Task: estimate the r²SCAN result for Sn in P21/m.
Answer: lowest q = 0 optical phonon frequency ν_opt (minus sign if imaginary) 23.34 cm⁻¹

Q: What does PBEsol give for AgZn2 in P-3m1 (on the lattice of PtZn2)?
A: The lowest q = 0 optical phonon frequency ν_opt (minus sign if imaginary) is 91.15 cm⁻¹.